Calculated properties

1. amorphous In-Ga-Zn oxide (In:Ga:Zn = 1:4:1), O atom (bonded to 1 In and 2 Ga; 2.74 Å from the defect) at interstitial H (charge -1; as H on metal; nearest metals Ga at 1.7 Å, Ga at 1.8 Å, Ga at 2.7 Å, Ga at 2.9 Å and Zn at 3.2 Å): r²SCAN (remark: not checked against measurements; a learned potential made the glass; usually not the lowest form at this charge; without the cell's charged background, about 0.2 eV higher per unit of positive charge; with the core hole its sign may differ) O 1s binding energy shift in the initial-state approximation, relative to the O mean in the pristine film -0.02 eV, initial-state O 1s core-level binding energy shift relative to the same atom in the defect-free structure -0.23 eV
2. copper dialuminide (I4/mcm), randomly distributed Mg_Al substitutional defects, 2.9 per 100 lattice sites, or 4% of the Al sites: LDA on PBEsol geometries electronic density of states at the Fermi energy, N(EF) 0.34 states/(eV atom)
3. the reaction Al(CH3CH(CH2)CH3)* + H* → Al* + CH3CH(CH3)CH3* on Al-terminated Ni2Al3(10-11): rev-vdW-DF2 (remark: this method missed its lab check) barrier height from the separately adsorbed reactants 1.82 eV
4. a single Ag adatom on Rh(110): transition-state theory on r2SCAN+rVV10 with PBEsol's prefactor (remark: this method missed its lab check on barriers; the slab's magnetism may be an artefact; the prefactor is assumed, and may be tenfold off) per-path rate constant for adatom exchange with a surface atom at 25 °C 6.1e-05 s⁻¹, per-path rate constant for adatom exchange with a surface atom at 100 °C 0.13 s⁻¹, per-path rate constant for adatom exchange with a surface atom at 250 °C 760 s⁻¹, per-path rate constant for adatom exchange with a surface atom at 400 °C 95000 s⁻¹
5. (101) surface of α-cristobalite SiO2 with 4.9 Q³ silanols/nm², band of the bend of OH bonded to Hf (mixed with the torsion of OH bonded to Hf; one mode per cell) at the reacting site after the step O-HfBr3* + H2O → O-HfBr2(OH)* + HBr (earlier: HfBr4 binds at O-H and loses Br as HBr), 1.6 nm² cell: GGA-PBEsol (remark: not checked against measurements; the product may have lower forms; less sure, as it couples to atoms that were held) IIR per cell (E ⊥ surface) 37 km/mol
6. GaAlSb2 (P-4m2), Pb on Al's site, an ordered alloy: DD-RSH-CAM shortest Pb–Sb separation, defect charge +1 2.85 Å, lead displacement from the lattice site in the +1 charge state 0.03 Å, shortest Pb–Sb separation, defect charge 0 2.91 Å, lead displacement from the lattice site in the 0 charge state 0.09 Å
7. polar orthorhombic (Pca21) HfO2 with Ti on 12.5% of the cation sites, (111) film at -2% biaxial strain, one quasi-random Hf28Ti4O64 cell, lowest unconstrained path found for polarization reversal in 32 formula units: r2SCAN+rVV10 (remark: not checked against measurements) energy barrier for polarization reversal 21.1 meV per formula unit
8. interstitial Cu near the Si4O5N2/Si(001) interface, 0.0 Å into the Si from interface 2, bonded to 1 H + 1 N + 1 O + 2 Si at charge +1: HSE (remark: one site in one model; shallow levels aren't counted) Fermi-level-independent charge state within the band gap of Si 1 e